Calculated properties

monoclinic Ge2NbSe2Ta3 [#5] by GGA-PBE -> average distance from Nb to its 6 nearest neighbors 2.632 Å, average distance from Ta to its 6 nearest neighbors 2.642 Å
wolframite-type NbO4Sc by GGA-PBE -> average distance from Nb to its 6 nearest neighbors 2.021 Å